(110) RuCuAl surface (F-43m, No. 216), slab thickness = 4.0 Å by PET-OMAD-S (machine-learned potential) => surface energy per unit area 1.48 J/m²
(110) ZrTiN2 surface (P4/mmm, No. 123), slab thickness = 8.8 Å by LDA (VWN) (remark: doubtful: it includes the strain energy of another functional's geometry) => surface energy per unit area 1.67 J/m²
(110) CsCl-type cesium hydride surface, slab thickness = 8.2 Å by PBEsol (remark: doubtful: it includes the strain energy of another functional's geometry) => surface energy per unit area 0.20 J/m²
(100) SrCu2Sb2 surface (P4/nmm, No. 129), slab thickness = 6.8 Å by r2SCAN+D4 (remark: doubtful: it includes the strain energy of another functional's geometry) => surface energy per unit area 0.74 J/m²
SrCdSi3 (I4mm), (100) surface, 9.3 Å film by PBE => surface energy per unit area 0.50 J/m²
(110) AuSn3 surface (P4/mmm, No. 123), slab thickness = 4.2 Å by PBEsol => surface energy per unit area 0.58 J/m²
RuO2 (Pa-3), (110) surface, 6.8 Å film by PET-OMAD-S (machine-learned potential) => surface energy per unit area 1.91 J/m²
ScGaN2 (P3m1), (11-20) surface, 10.2 Å film by PBE => surface energy per unit area 1.27 J/m²
(100) ScZr3Si4 surface (Imm2, No. 44), slab thickness = 3.8 Å by PET-MAD-S 1.6 (machine-learned potential) => surface energy per unit area 2.27 J/m²
(10-11) CaZn2Sb2 surface (P-3m1, No. 164), slab thickness = 6.9 Å by SevenNet-l3i5 (machine-learned potential) => surface energy per unit area 0.26 J/m²
NiAs-type CrSb (P63/mmc), (11-20) surface, 8.0 Å film by PBEsol (remark: doubtful: it includes the strain energy of another functional's geometry) => surface energy per unit area 1.25 J/m²
(11-20) ZrWC2 surface (P-6m2, No. 187), slab thickness = 6.2 Å by r2SCAN+SOC (remark: doubtful: it includes the strain energy of another functional's geometry) => surface energy per unit area 3.31 J/m²
(0001) Fe3Ni2 surface (R-3m, No. 166), slab thickness = 8.1 Å by PET-OMat-S (machine-learned potential) => surface energy per unit area 2.22 J/m²
tetragonal YOF (P4/nmm), (100) surface, 5.7 Å film by PBEsol => surface energy per unit area 1.18 J/m²
(001) anatase-type iridium oxide surface, slab thickness = 7.2 Å by PBEsol => surface energy per unit area 1.48 J/m²
(110) WMoGe2Si2 surface (C2/m, No. 12), slab thickness = 6.0 Å by r2SCAN (remark: doubtful: it includes the strain energy of another functional's geometry) => surface energy per unit area 1.97 J/m²
(001) rock-salt lead sulfide surface, slab thickness = 18.1 Å by PBEsol (remark: doubtful: it includes the strain energy of another functional's geometry) => surface energy per unit area 0.23 J/m²
(001) palladium diselenide surface (Pa-3, No. 205), slab thickness = 6.3 Å by PET-OMAD-S (machine-learned potential) => surface energy per unit area 0.30 J/m²
(110) TiRu2Cu surface (P4/mmm, No. 123), slab thickness = 8.7 Å by r2SCAN (remark: doubtful: it includes the strain energy of another functional's geometry) => surface energy per unit area 2.07 J/m²
zinc-blende BP (F-43m), (110) surface, 16.0 Å film by r2SCAN+D3(BJ) (remark: doubtful: it includes the strain energy of another functional's geometry) => surface energy per unit area 2.38 J/m²
(0001) Cu3Sn surface (P63/mmc, No. 194), slab thickness = 8.5 Å by BLYP => surface energy per unit area 0.74 J/m²
(110) Li2ClBr surface (P4/mmm, No. 123), slab thickness = 21.4 Å by TPSS (remark: doubtful: it includes the strain energy of another functional's geometry) => surface energy per unit area 0.09 J/m²
(11-20) Cd3Se2Te surface (P3m1, No. 156), slab thickness = 6.7 Å by PET-OMat-S (machine-learned potential) => surface energy per unit area 0.24 J/m²
(010) orthorhombic tungsten diphosphide surface, slab thickness = 5.6 Å by PBEsol => surface energy per unit area 1.66 J/m²